Simulation summary

Task: estimate the PBE result for a (110)-oriented surface of cubic SnTe (11.3 Å film).
Answer: average distance from each atom to its closest neighbor 3.087 Å, extent of the slab's atomic coordinates along the surface normal 8.924 Å and shortest interatomic contact 3.038 Å

Task: estimate the PBEsol result for a (11-20)-oriented surface of 2H-ZnS (5.7 Å film).
Answer: ionization potential (IP) 6.23 eV
As measured, ZnS (phase not stated) has an ionisation energy of 7.5 eV (photothreshold).

Q: What does PBE+D3(BJ) give for a (11-20)-oriented surface of ordered CdS0.5Te0.5 (P3m1, #156) (8.6 Å film) (remark: doubtful: it includes the strain energy of another functional's geometry)?
A: The γ_surf is 0.33 J/m^2.

Q: What does PBEsol give for a (100)-oriented surface of platinum palladium silicide PtPdSi2 (Pmn21, #31) (7.1 Å film)?
A: The γ_surf is 1.68 J/m^2.

Task: estimate the PBEsol result for the (110) surface of CuAlTe2 (I-42d) (4.2 Å film).
Answer: theoretical minimum vertical band gap 1.804 eV
Experimentally, bulk CuAlTe2 (I-42d) has a band gap of 2.06 eV (approximate).

Task: estimate the Buckingham (force field) result for a (001)-oriented surface of titanium oxide TiO2 (Pnma, #62) (18.0 Å film).
Answer: γ_surf 0.74 J/m^2
Experimentally, TiO2 (rutile, P42/mnm) has a mean surface energy of 2.2 J/m² (surface enthalpy).

Q: What does r2SCAN+SOC give for a (010)-oriented surface of titanium platinum silicide TiPtSi (Pnma, #62) (5.7 Å film)?
A: The theoretical energy band gap is 0.00 eV.

Task: estimate the PBEsol+D3(BJ)+SOC result for a (0001)-oriented surface of hexagonal La2O3 (12.1 Å film).
Answer: electron affinity 1.59 eV
Measurements on La2O3 (P-3m1) find an electron affinity of 1.9 eV.

Task: estimate the PBE result for a (0001)-oriented surface of Fe-Co-Ni compound Fe4CoNi2 (R-3m, #166) (17.2 Å film).
Answer: total magnetic moment per atom 2.01 μ_B/atom

Q: What does PBEsol give for the (010) surface of HfWO4 (Pmmm) (3.4 Å film)?
A: The γ_surf is 1.27 J/m^2.

Q: What does LAK give for Si5C (C2/m)?
A: The average DOS within approximately ±0.4 eV of the Fermi level is 0.055 states/eV per atom.

Task: estimate the revPBE result for a (10-10)-oriented surface of Co-Al compound CoAl (R-3m, #166) (6.2 Å film).
Answer: electron work function 4.00 eV

Task: estimate the PBE result for a (001)-oriented surface of rocksalt InN (Fm-3m, #225) (9.4 Å film).
Answer: average distance from each atom to its closest neighbor 2.327 Å, extent of the slab's atomic coordinates along the surface normal 7.014 Å and shortest interatomic contact 2.325 Å

Task: estimate the MEAM (force field) result for the Mn-Fe-Co-Ni compound MnFeCoNi (Pmm2, #25).
Answer: atomic volume 11.5 Å³ per atom

Task: estimate the HSE06@PBE result for Al2CS (R3m, #160).
Answer: theoretical energy band gap 1.74 eV

Task: estimate the HSE06@PBE result for the (001) surface of moganite (SiO2) (C2/c) (3.4 Å film).
Answer: ionization potential (IP) 9.74 eV
In experiments on SiO2 (amorphous), the ionisation energy is 9.4 eV.

Q: What does HSE06@PBE give for a (11-20)-oriented surface of GeSi2 (P3m1, #156) (3.9 Å film, hydrogen-capped)?
A: The theoretical minimum vertical band gap is 2.841 eV.

Task: estimate the r2SCAN result for the point defect Sn(Y) in thallium yttrium sulfide TlYS2 (R-3m, #166) (14.3% Sn).
Answer: cell length a 4.015 Å, lattice constant c 22.43 Å, mean distance between the dopant and its 6 nearest neighbours 2.725 Å and ΔV_atom/V_atom -0.452 %

Q: What does PET-OMat-S (machine-learned potential) give for the neutral point defect v(Te) in CrSeTe (P3m1, #156) (27-atom cell, from the pure elements) (remark: doubtful: it includes the strain energy of another functional's geometry)?
A: The defect formation enthalpy ΔH_f is 0.88 eV.

Task: estimate the r2SCAN result for the zinc oxide ZnO.
Answer: theoretical energy band gap 1.15 eV
In experiments on it, the band gap is 3.37 eV (wurtzite, bulk).

Q: What does PBE give for Cs4H4SeS3O16 (P1, #1)?
A: The theoretical energy band gap is 3.62 eV.

Task: estimate the vdW-DF result for a (100)-oriented surface of ordered PbSe0.6Te0.4 (C2/m, #12) (12.7 Å film) (remark: doubtful: it includes the strain energy of another functional's geometry).
Answer: γ_surf 0.37 J/m^2

Task: estimate the SevenNet-l3i5 (machine-learned potential) result for the (010) surface of CaF2 (Pnma) (3.6 Å film).
Answer: γ_surf 0.26 J/m^2
Experimentally, CaF2 (fluorite, Fm-3m) has a surface energy of 0.45 J/m² (controlled cleavage).

Q: What does r2SCAN give for a sheet of Zr2Ti2Te5Se3 (remark: doubtful: it includes the strain energy of another functional's geometry)?
A: The E_f is -1.08 eV atom⁻¹.